Formula, Symmetry, Theory, Remark, Energy relative to the composition-weighted average of HfZrTi2O8 and HfZrGe2O8 in their I-4 forms [meV per atom]
HfZrTiGeO8, I-4, MACE-MPA-0 (machine-learned potential), doubtful: the cell and its end members may not have kept one structure, -1.657